Simulation summary

the gas-phase protolysis Ti(NH2)2I2 + NH3 → Ti(NH2)3I + HI by PW6B95-D3(BJ)//ωB97X-D3(BJ) (remark: the same calculation in ωB97M-V missed its lab check on transition metals' reaction enthalpies) => reaction enthalpy at 298 K 70.7 kJ/mol